We ran PBEsol on the band of the symmetric C-H stretch of CH3 bonded to N (6 modes per cell) at the reacting site after the step O-H* + HfCp(NMe2)3 → O-Hf(NMe2)3* + CpH on (101) surface of α-cristobalite SiO2 with 4.9 Q³ silanols/nm² (1.6 nm² supercell) (remark: not checked against measurements; the product may have lower forms; rough, from few k-points) and found that its IIR per cell (in-plane, x + y) is 510 km/mol.
When the band of the bend of SiH bonded to two Si and Sn (mixed with the bend of SiH bonded to three Si; the higher in wavenumber of 2 such; one mode per cell) at the reacting site before the step H* + H* → H2(g) (at neighbouring atoms of two dimers in one row (Si-H and Sn-H)) on Si(001)-(2×1):H surface (2.4 nm² supercell) is calculated with r²SCAN+rVV10 (remark: not checked against measurements), the surface-normal component of the infrared intensity per cell is 0.0 km/mol.
We ran PBEsol on the band of the symmetric C-H stretch of CH2 bonded to two C (one mode per cell) at the reacting site after the step N-H* + Ru(EtCp)(dmpd) → N-Ru(EtCp)* + Hdmpd (dmpd = 2,4-dimethylpentadienyl) on β-Si3N4(0001) with 6.0 NH2/nm² and 6.0 NH/nm² (1.5 nm² supercell) (remark: not checked against measurements; the product may have lower forms; rough, from few k-points) and found that its IIR per cell (in-plane, x + y) is 18 km/mol.